First-principles data

The Mn$_{Ga}$–Sc$_{Ga}$ complex in wurtzite GaN (P6$_{3}$mc, #186) (charge +1, spin 3/2, about Cs symmetry, nucleus: Sc with 4 N at 2.04 to 2.12 Å, part of the defect, 3.16 Å from the atom with the most spin) was studied in r2SCAN on HSE06 geometries (remark: transition-metal guests' couplings missed their lab check), where its scandium-45 isotropic hyperfine constant equals 3.41 MHz and its axial anisotropic part b of the scandium-45 hyperfine tensor (A∥ = a + 2b) equals 0.60 MHz.
A C atom (bonded to 2 O and C) of intact adsorbed acetic acid on amorphous Ta$_{2}$O$_{5}$ with a surface OH density of 4.7 nm⁻² (areal coverage of 0.79 per square nanometer) was studied in r2SCAN on r2SCAN+rVV10 geometries (remark: one small patch, and a learned potential made the glass; the surface is metastable, as it has a lower form; at best metastable, as a reacted form is lower; less sure, as electrons probably drifted into a level that the hole pulls down), where its atoms-in-molecules (AIM) charge on C with the core vacancy present and its charge counted equals 0.45 e and its number of electrons gained by the adsorbate on core-hole formation from Bader analysis, which overestimates the charge transfer equals 0.27.
an MFM capacitor at 0 V (ferroelectric: Pca21 Hf$_{0.5}$Zr$_{0.5}$O$_{2}$ (001), both electrodes: Ni (001)) (ferroelectric: ordered alloy, 10 cation layers, single domain, electrodes: FCC Ni strained to the ferroelectric, interfaces: abrupt, polarization reference: cubic fluorite) was studied in r2SCAN+rVV10 (remark: not checked against measurements), where its electric field across the film thickness (negative when opposing the polarisation) equals 2.1 MV/cm.
Within HSE06 on r2SCAN+rVV10 geometries, polar orthorhombic (Pca21) ZrO2 with Ba on 6.25% of the cation sites and compensating vacancies on 3.12% of the O sites (clamped to the polar phase's (001) plane at +2% biaxial strain, in its own lowest orientation, one quasi-random Zr30Ba2O62 cell) (remark: not checked against measurements) is found to have an energy difference from the polar Pca2_1 film, E − E$_{film}$(Pca2_1) of -15.3 meV per formula unit.
Interstitial Br diffusion in tetragonal Ti$_{2}$N (P4$_{2}$/mnm, #136) (highest TS for [001] diffusion, Br coordination: 6 Ti + 6 N) was studied in r2SCAN, where its Bader charge on Br equals -0.94 e and its V$_{Bader}$(Br) equals 17.8 Å^3.
Ge(110), each top Ge atom capped by one H, after adsorption of 1.5 H nm⁻² (1.36 nm² supercell) was studied in HSE06//r2SCAN+rVV10 (remark: a rebuilt layer, which a real surface needn't reach; r2SCAN+rVV10 missed its lab check on level shifts), where its valence band maximum of the slab's upper half relative to vacuum equals -4.67 eV and its LUMO level of the upper half of the slab relative to vacuum equals -3.25 eV.
Within r2SCAN+rVV10//rev-vdW-DF2, the reaction SiHCl3* → SiHCl2* + Cl* on Ni-terminated δ-Ni2Si(100) (axes b < a < c) precovered with 5.7 CO per nm² (1.05 nm² cell) (remark: the same calculation in rev-vdW-DF2 missed its lab check on clean surfaces' barriers; the saddle has no imaginary mode on a rigid slab; the layer rearranges into a higher form than its reference, and a lower one may exist; the barrier may be too low, as DFT didn't follow the whole path) is found to have an E$_{a}$,app (from the gas-phase reactant) of -0.32 eV and a difference in gas-referenced transition-state energy between the covered and clean surfaces (covered − clean) of 1.21 eV.
Within DD-PBE0 on HSE06 geometries, the Y$_{Al}$–N$_{i}$ complex in wurtzite AlN (P6$_{3}$mc, #186) (charge +2, spin 1/2, about C1 symmetry, nucleus: Al with 4 N at 1.82 to 1.96 Å, 2.79 Å from the atom with the most spin) (remark: the isotropic part lacks core polarization) is found to have a ²⁷Al isotropic hyperfine coupling constant of 26.8 MHz and a b(²⁷Al) = (A$_{∥}$ − A$_{iso}$)/2 of 7.54 MHz.
An O atom (bonded to 1 Si at 1.68 Å and 2 Al at 1.89 to 1.91 Å; 2.6 Å from the defect's centre; 0.2 Å into the amorphous SiO2 from the interface) at an O vacancy with added H (charge +1; 1.1 Å into the amorphous Al2O3 from the interface) in a stack of a-Al$_{2}$O$_{3}$/a-SiO$_{2}$ stack was studied in PBEsol ΔSCF on HSE06 geometries (remark: atoms' shifts narrowly missed their lab check; one small model of the interface), where its O 1s core-level shift (CLS) referenced to the same atom in the defect-free cell equals 0.94 eV, its initial-state contribution to the O 1s core-level shift relative to the same atom without the defect equals 1.03 eV and its final-state contribution to the O 1s core-level shift relative to the same atom without the defect equals -0.09 eV.
As replacing Ga near the interface between an Al$_{2}$O$_{3}$ overlayer and In$_{0.5}$Ga$_{0.5}$As(110) (In$_{0.5}$Ga$_{0.5}$As side of interface 2, 5.0 Å in, lower In$_{0.5}$Ga$_{0.5}$As (110) face against Al$_{2}$O$_{3}$, 4 As first neighbours) was studied in TASK (remark: one site in one model; the same calculation in HSE06 missed its lab check), where its U_eff = E(q+1) + E(q−1) − 2E(q) at q = +1 equals 0.37 eV.
the transformation of HF plus AlCl2(SbH2)(H2O) into AlFCl2(H2O) plus SbH3 under aqueous conditions (undissociated solutes at 1 mol L⁻¹ in pure water, no explicit solvent molecules) was studied in ωB97M-V/SMD//B3LYP-D4 (remark: checked against only a few measurements; the continuum hydrates HF too weakly), where its Δ$_{r}$G(25 °C) equals -135.4 kJ mol⁻¹ and its change in electronic energy on reaction equals -124.3 kJ mol⁻¹.
Within DD-r2SCAN, the Y$_{Ca}$–V$_{F}$ complex in α-CaF$_{2}$ (lowest-energy configuration for each charge state) (remark: the supercell may bias an open shell's anisotropy; not checked against measurements) is found to have a lowest eigenvalue of the elastic dipole tensor in charge state -1, with the Fermi level at the VBM (positive for lattice expansion) of 5.1 eV, an elastic dipole P$_{mid}$ (intermediate eigenvalue, positive for outward expansion of the crystal), charge -1, E$_{F}$ = VBM of 5.3 eV and a P$_{max}$(q = -1, E$_{F}$ = E$_{VBM}$), largest eigenvalue of the elastic dipole tensor (positive = expansion) of 5.9 eV.